Crystal & Space group & Method & Resistivity times mean free path, ρλ (mean over directions) [10⁻¹⁶ Ω m²] & Resistivity times mean free path, ρλ (in the basal plane) [10⁻¹⁶ Ω m²] & Resistivity times mean free path, ρλ (along c) [10⁻¹⁶ Ω m²] & Poisson's ratio (Hill average) \\
\hline
tetragonal HfPdCu & I4mm, #107 & PBEsol & 14.50 & 13.26 & 17.84 & 0.335 \\